Computed values

According to r2SCAN+U (on a learned potential's structures, which DFT didn't relax again where its forces were small, with any size correction from that potential's own relaxations), NiFeSiO4 (space group Pnma) (ion: Cu, by: interstitial, directions: 1) has an interstitial Cu migration barrier along the lowest-energy path of 1.069 eV.
At the r2SCAN (on a learned potential's structures, which DFT didn't relax again where its forces were small, with any size correction from that potential's own relaxations) level, Sc3MoN4 (space group I-43m, #217) (ion: Cu, by: interstitial, directions: 1) shows an interstitial Cu migration barrier along the lowest-energy path of 1.282 eV.
At the r2SCAN (on a learned potential's structures, which DFT didn't relax again where its forces were small, with any size correction from that potential's own relaxations) level, TmCrO4 (space group I41/amd, #141) shows an interstitial Cu migration barrier along the lowest-energy path of 0.01 eV.
At the r2SCAN (on a learned potential's structures, which DFT didn't relax again where its forces were small, with any size correction from that potential's own relaxations) level, rhombohedral perovskite LaGaO3 shows an interstitial Cu migration barrier along the lowest-energy path of 0.487 eV.